Pd-Ag-Au compound Pd₂₀AgAu₃ (space group I4/mmm, no. 139), uniaxial strain ε = +0.8% along [110] by r²SCAN => ⟨ε_⊥⟩ -0.356 %
SbSe2 (space group C2/m) by HSE12 => calculated band gap 1.39 eV
Cu4AlInS6 (space group Cm), -2% uniaxial strain along [001] by HISS => DOS within ~0.4 eV of E_F 0.380 states/eV per atom, E_strain 1.652 meV per atom, uniaxial stress σ (positive in tension) -1.366 GPa
Ti-Ni-Cu compound TiNiCu₂ (space group P4/nmm, no. 129) by HSE06 => volume 12.6 A^3/atom
Ruddlesden–Popper Sr₃V₂O₇ by PBEsol (remark: doubtful) => volume 12.1 A^3/atom
Sr-Co-In compound SrCoIn (space group Pnma, no. 62) by LDA => enthalpy of formation -0.03 eV atom⁻¹
Ba2Cu4In3Ga (space group P-4m2) by PBEsol (remark: doubtful) => DOS within ~0.2 eV of E_F 0.643 states/eV per atom
gadolinium gold germanide (GdAuGe) (space group P6₃/mmc, no. 194) by PBEsol => enthalpy of formation -0.86 eV atom⁻¹
AgNi3In (space group P-1) by PET-OMat-S (machine-learned potential) => enthalpy of formation 0.06 eV atom⁻¹
C7H5As (space group Pc) by r2SCAN+rVV10 => enthalpy of formation 0.28 eV atom⁻¹
C₁₀H₆Br₂N₄ (space group P-1, no. 2) by DD-PBE0 => calculated band gap 3.58 eV
MnFePtNi5 (space group Amm2) by r²SCAN => DOS within ~0.2 eV of E_F 0.435 states/eV per atom, near-E_F spin polarization -35.61 %, G_Hill 99.41 GPa, VRH Young's modulus 256.1 GPa, maximum site-projected spin moment 3.734 Bohr magnetons, polycrystalline Poisson's ratio ν (Hill average) 0.288
CSe₂ (space group P4₂/mnm, no. 136), at 3 GPa, starting from the P42/mnm structure by HSE06+D3 => volume 24.8 A^3/atom
Co-Sn compound CoSn (space group Pm-3m, no. 221) by r²SCAN => crystal density 9.566 g/cm3, mean nearest-neighbour distance 2.716 Å, lattice parameter a 3.136 Å, avg. NN distance at the Sn site (8 neighbors) 2.716 Å
strontium tantalum oxide (SrTa₂O₆) (space group P4/mmm, no. 123) by PBEsol (remark: doubtful) => electron effective mass m* 0.40 mₑ
Ti-Al compound TiAl₇ (space group Fm-3m, no. 225) by r²SCAN => DOS within ~0.2 eV of E_F 0.605 states/eV per atom
Rh-Cu-Al compound Rh₂CuAl₃ (space group P4/mmm, no. 123) by r²SCAN => DOS within ~0.2 eV of E_F 0.225 states/eV per atom, G_Hill 97.77 GPa, VRH Young's modulus 249.2 GPa, elastic constant C11 299.3 GPa, elastic constant C12 129.7 GPa, elastic constant C13 135.8 GPa
Ga₃As₂Sb (space group Immm, no. 71) by HSE06 => calculated band gap 0.00 eV
Ag12NiIn3 (space group P4/mmm) by r²SCAN => volume 17.7 A^3/atom
NiSeO3 (space group Pnma), -4.5% biaxial strain in the (001) plane by PBEsol+U (remark: not the ground state) => maximum site-projected spin moment 1.747 Bohr magnetons [observed: unstrained NiSeO3 (perovskite, Pnma): ordered moment = 2.11 μB (for Ni, 2.3 K, neutron powder diffraction)]
Hg₂Cd₆S₇Se (space group P3m1, no. 156) by r²SCAN => volume 26.1 A^3/atom
sodium gallium telluride (NaGaTe₂) (space group P-4m2, no. 115), +1% biaxial strain parallel to (001), zero out-of-plane strain by PBE0 => calculated band gap 1.74 eV
Rh-Ni-Ag-Ti compound RhNiAgTi₃ (space group Amm2, no. 38), cell parameters taken from RhNiAgAl₃ by PBEsol => DOS within ~0.2 eV of E_F 1.230 states/eV per atom
MgCdBe2Se4 (space group P3m1) by WC => enthalpy of formation -0.76 eV atom⁻¹